Relaxed structures from a DFT study of Ta on Ga's site in Ga7AlAs8 (F-43m)

They can include metastable forms and reference structures, such as a clean host or a free molecule. Learned potentials proposed many of the starting structures, and made any amorphous part.

A periodic cell (Al4As32Ga27Ta, charge -2, net moment 2 μB), relaxed in DD-RSH-CAM:
64
Lattice="0 11.3396 0 -11.3396 0 0 0 0 11.3396" pbc="T T T"
Al -5.67 0.002 0.015
Ga -2.828 2.832 0.018
Ga -8.463 2.879 0.028
Al -11.338 5.67 0.015
Ga -8.508 8.511 0.017
As -7.088 1.409 1.435
As -1.432 1.384 1.406
As -9.932 4.252 1.435
As -4.25 4.267 1.421
As -7.074 7.09 1.421
As -1.409 7.091 1.419
As -9.953 9.908 1.409
As -4.249 9.931 1.42
Ga -5.669 2.832 2.845
Ga -0.035 2.808 2.849
Ga -8.509 5.67 2.845
Ga -2.827 5.677 2.847
Ga -5.664 8.513 2.847
Ga -2.845 0.022 2.851
Ga -11.319 8.495 2.852
Ga -8.53 11.307 2.85
As -1.401 9.94 4.248
As -9.923 1.417 4.279
As -4.255 1.44 4.278
As -7.081 4.259 4.26
As -1.406 4.266 4.274
As -9.9 7.084 4.278
As -4.258 7.082 4.274
As -7.074 9.934 4.275
Ga -5.66 0.011 5.67
Ga -8.504 2.836 5.675
Ga -2.831 2.839 5.687
Ga -11.33 5.68 5.67
Al -5.674 5.666 5.683
Ga -8.503 8.509 5.687
Ga -2.825 8.515 5.654
Al -0.003 11.337 5.682
As -7.07 1.421 7.081
As -1.426 1.402 7.095
As -9.919 4.27 7.081
As -4.253 4.261 7.098
As -7.079 7.088 7.098
As -1.408 7.096 7.071
As -9.939 9.913 7.095
As -4.244 9.932 7.071
Ga -5.665 2.827 8.524
Ga -0.019 2.859 8.479
Ga -8.512 5.676 8.524
Ga -2.825 5.68 8.508
Ga -5.66 8.515 8.509
Ga -8.481 11.321 8.479
Ga -0.044 8.513 8.555
Ga -2.827 11.298 8.553
As -9.773 1.567 9.801
As -4.251 1.417 9.948
As -7.062 4.278 9.931
As -1.411 4.267 9.936
As -9.923 7.089 9.948
As -4.244 7.095 9.917
As -7.074 9.93 9.936
As -1.386 9.957 10.009
Ta -11.206 0.132 11.265
Ga -5.653 5.687 11.338
Ga -2.83 8.511 11.332
